DFT results

formula  space group  case  method  result  lab value
6R-calcium disilicide  R-3m  Al_Si defect (site 2 of 2), 1/16 substitution  r²SCAN  lattice constant a 3.895 Å; lattice constant c 30.46 Å; mean distance from the doped site to its 3 nearest neighbours 2.467 Å; change in volume per atom 1.762 %  -
NbAl  Cmmm  Zn substituting for Al (site 2 of 2), 8.33% Zn  GGA-PBEsol  lattice constant a 3.992 Å; lattice constant b 12.85 Å; lattice constant c 3.827 Å; mean distance from the doped site to its 12 nearest neighbours 2.856 Å; change in volume per atom -0.403 %  -
MoRuP  P-62m  -  GGA-PBE  lattice constant a 6.062 Å; lattice constant c 3.878 Å; density 9.201 g/cm³; mean distance to the nearest neighbour 2.357 Å; shortest distance between two atoms 2.271 Å  -
TiMo2ReS8  Pmm2  -  PBE+D3(BJ)  lattice constant a 3.187 Å; lattice constant b 11.66 Å; lattice constant c 5.523 Å  -
InGaSSe  P3m1  Pb_Ga defect (next to 1 Ga and 3 S), 1/8 substitution  PBE+D3(BJ)  lattice constant a 3.867 Å; lattice constant c 16.11 Å; mean distance from the doped site to its 4 nearest neighbours 2.727 Å; change in volume per atom 2.750 %  -
MgAl2O4 (magnesium aluminate)  Imma  -  GGA-PBEsol  lattice constant a 5.660 Å; lattice constant b 5.730 Å; lattice constant c 8.062 Å  -
NiCuZn2  Pmmm  Fe_Ni defect, -2.4% biaxial strain in the (010) plane ({001} in the parent tetragonal cell), 1/8 doping  GGA-PBE  lattice constant a 2.633 Å; lattice constant b 3.578 Å; lattice constant c 5.303 Å; mean distance from the doped site to its 12 nearest neighbours 2.600 Å; change in volume per atom 0.548 %  -
Mg3Au  P63/mmc  -  GGA-PBE  lattice constant a 4.704 Å; lattice constant c 8.537 Å  a = 4.63, c = 8.44 Å (DO_18)
Pd6GeSi2  P3  -  GGA-PBE  lattice constant a 6.621 Å; lattice constant c 3.503 Å  -
W2S3Se  P2/m  -  PBE+D3(BJ)  lattice constant a 5.508 Å; lattice constant b 3.184 Å; lattice constant c 12.32 Å; density 8.345 g/cm³; mean distance to the nearest neighbour 2.426 Å; β of the conventional cell 90.49 °  -
WMoO6  P4cc  F_O defect (next to 1 W), 1/24 substitution  r²SCAN  lattice constant a 5.242 Å; lattice constant c 7.926 Å; mean distance from the doped site to its nearest neighbour 1.973 Å; change in volume per atom 0.451 %  -
AlBN2  P3m1  -  GGA-PBEsol  lattice constant a 2.851 Å; lattice constant c 4.665 Å  -